DFT results

V_O near the a-ZrO2/a-Al2O3 interface, 5.2 Å into the amorphous Al2O3 from interface 1, total charge 0, reaction: the O vacancy + H2 → 2 H on its cations | RPBE (remark: one path at one site in one model; not checked against measurements) | initial-state energy, E_IS, with the lone neutral site and H2 in the gas phase as the energy zero: 1.11 eV | energy of the transition state with respect to the neutral site plus free H2: 1.72 eV | energy change from the isolated neutral site and gaseous H2 to the final state: -0.03 eV
[Cr(C5H7O2)(H2O)4]2+ = [Cr(C5H7O2)(OH)(H2O)3]+ + H+ (aqueous), ligand, in any protonation state: acetylacetonate | PBE0-D3(BJ)/SMD//B3LYP-D4 with no outer waters and a literature proton hydration energy (remark: the same calculation in ωB97M-V/SMD missed its lab check; the method's mean absolute error on like measurements is 4.1 log units) | acid ionization constant (pK_a) at 25 °C: 1.9
α-cristobalite SiO2(101) with 4.9 single silanols per nm², band of the Si-O stretch of O bonded to Ru and Si (one mode per cell) at the reacting site after the step O-H* + RuCpEt(CO)2 → O-Ru(C5H5)(CO)2* + C2H6, 1.6 nm² cell | rev-vdW-DF2 (remark: such values missed their lab check in r2SCAN+rVV10; the product may have lower forms) | vibrational frequency in the harmonic approximation: 964 1/cm
bare Pt(111) substrate, ordered monolayer of the phosphonic acid C10H6F17O3P (R-PO(OH)2 → RPO3H* + ½ H2, R = 1H,1H,2H,2H-perfluorodecyl), coverage 3.75 molecules nm⁻², 1 per surface cell | optB88-vdW on rev-vdW-DF2 geometries (remark: this kind of calculation missed its lab check; such changes were mostly too negative; noisy by about 0.05 eV) | coating-induced work function change: 0.06 eV
the reaction HCHO* → CH2* + O* on Ru(0001) precovered with 1.9 chd per nm², 1.59 nm² cell, chd: 1,3-cyclohexadiene | harmonic transition-state theory on r2SCAN+rVV10//rev-vdW-DF2 (remark: the same calculation in rev-vdW-DF2 missed its lab check on clean surfaces' barriers) | lg(k_fwd/s⁻¹) at 200 °C: 4.0 | lg(k_fwd/s⁻¹) at 300 °C: 5.6 | lg(k_fwd/s⁻¹) at 400 °C: 6.7 | log10 of the site-normalized backward rate constant in s⁻¹ at unit coverages, 300 °C: -6.6
aqueous-phase conversion of [Sb(OH)6]⁻ to [Sb(C2H3O2)(OH)5]⁻ by C2H4O2 with release of H2O, ligand, in any protonation state: acetate | ωB97M-V/SMD//B3LYP-D4 with no outer waters (remark: not checked against measurements, and ωB97M-V/SMD's mean absolute error on binding constants is 9.3 log units) | logarithm of the equilibrium constant (log_10 K) at 25 °C: 0.6 | standard reaction free energy ΔG° at 25 °C: -3.3 kJ/mol
elementary step RuH(PF3)2* → RuH(PF3)* + PF3* on RuAl(110) with mixed Al/Ru termination | harmonic transition-state theory on rev-vdW-DF2 (remark: this method missed its lab check on barriers) | lg(k_fwd/s⁻¹) at 200 °C: 9.2 | lg(k_fwd/s⁻¹) at 300 °C: 9.7 | lg(k_fwd/s⁻¹) at 400 °C: 10.2
amorphous Ga-Zn-O with Ga:Zn = 1:2, O atom (bonded to 1 Ga and 3 Zn; 2.54 Å from the defect) at an O vacancy (charge +2; the missing O was bonded to 1 Ga and 2 Zn; nearest metals Zn at 2.3 Å, Zn at 2.6 Å, Ga at 2.9 Å, Zn at 3.1 Å and Zn at 3.1 Å) | r2SCAN (remark: not checked against measurements; a learned potential made the glass; without the cell's charged background, about 0.2 eV higher per unit of positive charge; with the core hole its sign may differ) | ΔE_B(O 1s, initial state) with respect to the pristine-film O average: 0.26 eV | initial-state ΔBE(O 1s) vs. the same atom without the defect: 0.16 eV
reaction Rh(acac)(cod)* + O* → Rh(acac)* + cyclo[CH(O)CH2CH2CHCHCH2CH2CH]* on Rh(211), acac: acetylacetonate, cod: 1,5-cyclooctadiene | RPBE//rev-vdW-DF2 (remark: the barrier may be far too high, as the path may not begin at the reactant's lowest pose; only an estimate, as no saddle converged) | activation barrier with respect to the separately adsorbed reactants: 2.02 eV
amorphous Ga-Zn-O with Ga:Zn = 1:5, Zn atom (neighbours O at 1.87 and 1.99 Å; nearest metal Zn at 2.98 Å; 3.3 Å from the defect) with the most spin in its sphere at an O vacancy holding one H (charge 0; as H on metal; the missing O was bonded to 2 Ga and 1 Zn; nearest metals Ga at 1.7 Å, Zn at 2.0 Å, Ga at 2.9 Å, Zn at 3.0 Å and Zn at 3.3 Å) | r2SCAN (remark: not checked against measurements; a learned potential made the glass; it may ionize in a larger cell; the isotropic part lacks core polarization; this form is never the stable one in HSE06) | Fermi contact term a_iso for ⁶⁷Zn: 640 MHz | smallest-magnitude principal component of the zinc-67 hyperfine interaction: 632 MHz | ⁶⁷Zn hyperfine tensor eigenvalue of second-largest magnitude: 633 MHz | ⁶⁷Zn HFC tensor principal value of greatest magnitude: 657 MHz
ZrB2 (space group P6/mmm), F migration by the interstitial mechanism, in the fastest direction, within the (001) plane | PBEsol + harmonic transition-state theory on rescaled r2SCAN geometries and vibrations (remark: not checked against measurements; most of the impurity would be trapped at vacancies, so a measured diffusivity would be lower) | log10 of the diffusion coefficient in m²/s at 100 °C: -23.2 | log10 of the diffusion coefficient in m²/s at 400 °C: -15.8 | log10 of the diffusion coefficient in m²/s at 800 °C: -12.3 | activation energy for diffusion from the Arrhenius slope at 400 °C: 1.24 eV | base-10 logarithm of the Arrhenius prefactor for diffusion in m²/s at 400 °C: -6.5
amorphous Ga-Zn-O with Ga:Zn = 5:1, Ga atom (bonded to 4 O at 1.80 to 1.87 Å), sample 7, generated by quenching, no defect introduced | r2SCAN with semicore states (remark: such values missed their lab check; a learned potential made the glass) | ⁷¹Ga QCC (C_Q): -8.6 MHz
adsorbed TiCl4 on the Si-terminated (111) surface of C54-phase TiSi2 at a CH3 precoverage of 8.8 nm⁻², cell cross-section 1.36 nm^2 | r2SCAN+rVV10//rev-vdW-DF2 (remark: the same calculation in rev-vdW-DF2 missed its lab check on clean surfaces; the surface itself rearranges; an adsorbed state may be short-lived; may include a further rebuilding of the surface; it binds differently on the clean surface) | adsorption energy difference from the bare surface (positive if weaker): 0.19 eV
wurtzite gallium(III) nitride, Co atom occupying a Ga lattice site (CoGa), charge +1, spin 5/2, about C3v symmetry, nucleus: Ga with 4 N at 1.94 to 1.95 Å, 4.51 Å from the atom with the most spin, mean of 3 alike | r2SCAN on HSE06 geometries (remark: the isotropic part lacks core polarization; in a test radical the isotropic part was over 25% off the all-electron value) | isotropic hyperfine parameter a(⁶⁹Ga): -1.01 MHz | axial hyperfine coupling constant b of ⁶⁹Ga (with A∥ = a + 2b): 0.17 MHz
H-passivated Si(100)-2×1 surface made up of H–Si–Si–H dimers, band of the bend of BH bonded to B and Si (the higher in wavenumber of 2 such; one mode per cell) at the reacting site after the step Si-H* + B2H6 → Si-B2H5* + H2, supercell cross-section 1.2 nm² | PBEsol (remark: not checked against measurements; the product may have lower forms; rough, from few k-points) | I_IR per cell (in-plane, x + y): 69 km/mol
the reaction CH3OH* → CH2OH* + H* on Ir(111) precovered with 3.9 CO per nm², 1.03 nm² cell | optB88-vdW//rev-vdW-DF2 (remark: the same calculation in rev-vdW-DF2 missed its lab check on clean surfaces' barriers) | activation barrier relative to the adsorbed reactant: 0.98 eV | E_a,rev (from separately adsorbed products): 0.94 eV | transition-state destabilisation relative to the clean surface, both energies referenced to the gas (positive = less stable): 0.27 eV
C_O with added H near the a-HfO2/a-InGa3Zn2O8 interface, distance from interface 2 into the amorphous InGa3Zn2O8: 6.8 Å | HISS (remark: one site in one model; the defect moves or rebonds away from this site; an unsure charge correction; the passivant doesn't stay bonded at the defect; includes a wider rearrangement of the stack; not checked against measurements) | ΔE_pass relative to H2 molecules, E_F at mid-gap of a-InGa3Zn2O8 (negative = exothermic): -1.53 eV
Si dangling bond (two O neighbors and one Si neighbor) near the interface between SiO2 and Si0.75Ge0.25(110) pseudomorphically strained to Si, 1.4 Å into the amorphous SiO2 from interface 1, total charge 0, reaction: Si-H + HCl → Si-Cl + H2 | r2SCAN (remark: one path at one site in one model; the products have a lower arrangement; not checked against measurements) | activation energy for the reverse reaction, E_a,r: 1.62 eV | reaction energy: -0.36 eV
bare (010) surface of NiSi (space group Pnma, b < a and b < c), surface Si atom (bonded to 4 Ni and Si, and to Cl of the adsorbate; level with the adsorbate-free surface's top heavy atom) beside intact adsorbed GeCl4, surface concentration Γ = 0.89 nm⁻² | RPBE ΔSCF on r2SCAN+rVV10 geometries (remark: its lab check passed, but had no case like this; the thin slab distorts; the surface is metastable, as it has a lower form; partly dissociated, with a bond stretched by over 18%; at best metastable, as a reacted form is lower) | Si 2p3/2 core-level binding energy relative to E_F (calibrated against one experimental peak): 100.03 eV | Si 2p3/2 binding energy shift relative to the substrate peak: 0.36 eV
amorphous mixed oxide of indium, gallium and zinc in the atomic proportions 1:3:2, Ga atom (with a share of the trapped electrons; neighbours O at 1.92, 1.93 and 1.94 Å; nearest metal Zn at 2.56 Å; 1.55 Å from the defect) at an O vacancy (charge 0; the missing O was bonded to 2 Ga and 2 Zn; nearest metals Zn at 1.5 Å, Ga at 1.5 Å, Zn at 2.3 Å, Ga at 2.3 Å and Ga at 3.5 Å) | LAK on r2SCAN geometries (remark: such values missed their lab check; a learned potential made the glass) | ⁷¹Ga QCC (C_Q): -18.5 MHz | η_Q: 0.72
reconstructed, initially unterminated m-HfO2(001) with 2 Cl substituting for each O (5.7 per nm²), recoil ejection of HfCl4 from the surface, Hf at z_top − 2.26 Å (z_top = highest atom), HfCl4 kicked as one unit along the outward normal with its shared ligands, bonded to the surface via 2 Hf-O and 3 Cl-Hf, A = 1.06 nm², T = 0 K, 6.713 eV recoil, single trajectory | r2SCAN molecular dynamics (remark: may be off, as the trajectory didn't conserve energy well) | m(HfCl4) within the atomic spheres at t = 806.02 fs: 0.00 μB | m(HfCl4) within the atomic spheres at t = 893.02 fs: 0.00 μB | m(HfCl4) within the atomic spheres at t = 980.01 fs: 0.00 μB | m(HfCl4) within the atomic spheres at t = 1064.01 fs: 0.00 μB
amorphous mixed oxide of indium, gallium and zinc in the atomic proportions 4:1:1, O atom (bonded to 4 In; 3.53 Å from the defect) at an O vacancy holding one H (charge +1; as H on metal; the missing O was bonded to 4 In; nearest metals In at 2.1 Å, In at 2.2 Å, In at 2.3 Å, In at 2.8 Å and In at 3.8 Å) | r2SCAN (remark: such values missed their lab check; a learned potential made the glass) | nuclear quadrupole coupling constant C_Q of ¹⁷O: -3.05 MHz | η_Q: 0.65
unpassivated (110) face of rutile-structured TiO2, ordered monolayer of the carboxylic acid C13H26O2 (R-COOH → RCOO* + H*, R = dodecyl, H* on a surface anion), coverage 5.23 molecules nm⁻², 2 per surface cell | optB88-vdW on rev-vdW-DF2 geometries (remark: this kind of calculation missed its lab check; sensitive to the slab's thickness; such changes were mostly too negative; not every molecule is bonded to the surface; protons moved, so the layer isn't quite the equation's product) | ΔΦ (vacuum level shift, no band bending): -1.98 eV
amorphous InGaZnO4 (cooled at 270 K/ps), O atom (bonded to 2 In, 1 Ga and 1 Zn; 3.07 Å from the defect) at an O vacancy (charge +2; the missing O was bonded to 1 In and 2 Ga; nearest metals Ga at 2.0 Å, In at 2.1 Å, In at 2.8 Å, Ga at 3.0 Å and Ga at 3.1 Å) | LAK on r2SCAN geometries (remark: such values missed their lab check; a learned potential made the glass) | nuclear quadrupole coupling constant C_Q of ¹⁷O: 3.71 MHz
4H-silicon carbide (space group P63mc, hexagonal), pair made of an As atom occupying a Si lattice site and a Be atom occupying a Si lattice site (AsSi–BeSi), lowest-energy configuration for each charge state | r2SCAN (remark: not checked against measurements) | relaxation volume ΔV_rel of the 0 charge state: 1.4 Å³ | rate of change of formation energy with (001) in-plane biaxial tensile strain at charge 0: -22 meV/% | dE_f/dε for uniaxial stress ∥ [100] (ε > 0 in tension, q = 0, min. over orientations): -30 meV/% | rate of change of the formation energy with uniaxial-stress tensile strain along [100], q = 0, highest value over orientations: 4 meV/%
beta-gallia, pair made of a N atom occupying an O lattice site and a S atom occupying an O lattice site (NO–SO), defect charge +1, O site with CN = 3, host d(O–Ga) = 1.84–1.94 Å | r2SCAN (remark: such values missed their lab check) | O 1s BE(defective) − BE(pristine), initial state only, 2-atom mean for the lower-valued of 2 kinds of site at 2.7 Å from the defect centre: 0.20 eV | oxygen 1s initial-state chemical shift in binding energy, referenced to the perfect lattice and averaged over the 2 atoms in the higher-valued of 2 distinct sets lying 2.7 Å from the centre of the defect: 0.30 eV | average change in oxygen 1s binding energy from its perfect-crystal value for 2 atoms 3.3 Å from the defect center (initial-state approximation): 0.26 eV | average change in oxygen 1s binding energy from its perfect-crystal value for 2 atoms 3.6 Å from the defect center (initial-state approximation): 0.36 eV | average change in oxygen 1s binding energy from its perfect-crystal value for 2 atoms 4.0 Å from the defect center (initial-state approximation): 0.53 eV
Pca2_1 Hf0.5Zr0.5O2 (101) slab in vacuum (8 cation layers), polarization along c, alternating Hf and Zr planes, 1 O per 37 Å² cell on each surface replaced by 2 Cl each | r2SCAN+rVV10 (remark: not checked against measurements; it may have no barrier to the lower form; only metastable) | d_7,8 (cation layers numbered from the P+ surface): 1.671 angstrom
amorphous In-Ga-Zn oxide (In:Ga:Zn = 3:1:2), In atom (with a share of the trapped electrons; neighbours O at 2.16, 2.23, 2.27, 2.28 and 2.36 Å; nearest metal In at 3.05 Å; 1.74 Å from the defect) at an O vacancy with one H 2.0 Å away (charge -1; as H on metal; the missing O was bonded to 3 In; the metals nearest to the vacant site are In at 1.7 Å, In at 1.7 Å, In at 2.2 Å, Ga at 3.6 Å and Ga at 3.6 Å) | HSE06 on r2SCAN geometries (remark: such values missed their lab check, which had only other elements; a learned potential made the glass; metals trap two of the electrons, and in HSE06 such forms are almost never as stable as charge +1) | ¹¹⁵In quadrupolar coupling constant C_Q: -161 MHz | η_Q: 0.60
gaseous CoHBr(CO)3 | ωB97X-D3(BJ) | μ: 3.83 D
O on C's site with added H near the interface of nitrided SiO2 on the polar faces of 4H-SiC, 0.9 Å inside 4H-SiC at interface 1 with nitrided SiO2 (Si face, (0001)) | TASK (remark: one site in one model; a metastable level in HSE06; the same calculation in HSE06 missed its lab check) | Fermi level above the 4H-SiC VBM at which charge states +3 and +2 have equal formation energy: 0.67 eV | Fermi level above the 4H-SiC VBM at which charge states +2 and +1 have equal formation energy: 0.00 eV | Fermi level above the 4H-SiC VBM at which charge states +1 and 0 have equal formation energy: 2.42 eV | Fermi level above the 4H-SiC VBM at which charge states 0 and -1 have equal formation energy: 2.28 eV
the aqueous cleavage of the Si-Si bond of Si(SiH3)F2-SiH3 (a cluster model of silicon) by F⁻, 1 further explicit water, etchant at 1 mol/L, associative path | r2SCAN-D4/SMD//B3LYP-D4 (remark: this method missed its lab check; no saddle was found, so a constrained structure stands in for it; with so few waters the separated reactants lie too high, so the etchant seems too reactive) | free energy of the third transition state (Si–O bond forming, hydrogen transfer) with respect to the isolated reactants at 25 °C: 10.0 kJ/mol
clean monoclinic WO3(001) substrate after WF6 adsorption, coverage 0.92 × 10¹⁴ cm⁻², molecular state | r2SCAN+rVV10 | surface deformation energy: 0.05 eV | deformation energy of the adsorbate: 0.06 eV | ΔE_int of the deformed adsorbate and slab: -0.80 eV | non-local van der Waals contribution to the adsorption energy: -0.35 eV